DFT results

| Crystal | Case | Theory | Remark | Initial-state ΔBE(Ga 1s) vs. the Ga mean in the defect-free film [eV] | Initial-state Ga 1s core-level shift (CLS) from the same atom's binding energy in the pristine structure [eV] |
|---|---|---|---|---|---|
| gallium zinc oxide (amorphous, 5 Ga per 1 Zn) | Ga atom (with a share of the trapped electrons; neighbours O at 1.88, 1.94 and 2.08 Å; nearest metal Ga at 2.38 Å; 4.11 Å from the defect) at interstitial H (charge -1; as a hydroxyl; nearest metals Ga at 2.4 Å, Ga at 2.5 Å, Ga at 2.9 Å, Ga at 3.0 Å and Ga at 3.2 Å) | r²SCAN | not checked against measurements; a learned potential made the glass; metals trap two of the electrons; includes a lasting rearrangement of the glass; without the cell's charged background, about 0.2 eV higher per unit of positive charge; with the core hole its sign may differ | -0.08 | -0.11 |